vlodavetsite (Ca2Al(SO4)2ClF2·4H2O), (001) face, top layer F, then 4 H, from the bulk band edges by HSE06 → conduction band minimum below the vacuum level 2.15 eV
Sc2GeO5 [C2/c, #15], (10-1) face, top layer O, then ScO, from the bulk band edges by r²SCAN → conduction band minimum below the vacuum level 2.90 eV
BaSrTa2O7 [Immm], (100) surface, ending in BaSrTa2O7 over BaSrTa2O7, from the bulk band edges by r²SCAN → conduction band minimum below the vacuum level 2.76 eV
NbCoSr2O6 [Fm-3m, #225], (311) face, top layer half a layer of Nb, then SrO3, from the bulk band edges by HSE06 → conduction band minimum below the vacuum level 2.81 eV
CaAs2O6 [P-31m, #162], (10-11) face, top layer O, then O and As, from the bulk band edges by r²SCAN → conduction band minimum below the vacuum level 3.77 eV
CdZnS2 [I-42d], (110) surface, ending in S over CdZn, from the bulk band edges by r²SCAN → conduction band minimum below the vacuum level 4.31 eV
β-V2Mg2O7, (01-1) face, top layer O, then O, from the bulk band edges by HSE06 → conduction band minimum below the vacuum level 5.04 eV
B20 RuGe [P213], (100) surface, ending in Ru over Ge, from the bulk band edges by r²SCAN → conduction band minimum below the vacuum level 4.48 eV
SrTi(PO4)2 [C2/m], (100) surface, ending in O over O, from the bulk band edges by r²SCAN → conduction band minimum below the vacuum level 6.58 eV
Y3AgO6 [P-1], (01-1) surface, ending in half a plane of AgO2 over Y, from the bulk band edges by HSE06 → conduction band minimum below the vacuum level 4.20 eV
β-K2SO4-type ZnRb2Br4, (001) face, top layer Rb, then 2 Br, from the bulk band edges by HSE06 → conduction band minimum below the vacuum level 1.70 eV
TlEuMo2O8 [P4/nnc], (201) surface, ending in O (out of Mo2O2) over O, half a plane of Mo2O2, O, O, TlEu, O, O, O, Mo2O (out of Mo2O2) and O, from the bulk band edges by HSE06 → conduction band minimum below the vacuum level 5.81 eV
PdK2S2 [Immm, #71], (001) face, top layer K, then PdS2, from the bulk band edges by r²SCAN → conduction band minimum below the vacuum level 1.15 eV
CaAlO4B [Ccc2, #37], (010) face, top layer O, then Ca, from the bulk band edges by HSE06 → conduction band minimum below the vacuum level 0.85 eV
YLaS3 [P21/m, #11], (10-1) face, top layer S (out of LaS), then S, Y, La (out of LaS) and S, from the bulk band edges by r²SCAN → conduction band minimum below the vacuum level 5.02 eV
SnCdAg2Te3S [Cm, #8], (010) face, top layer Ag, then 2 Te, from the bulk band edges by HSE06 → conduction band minimum below the vacuum level 5.01 eV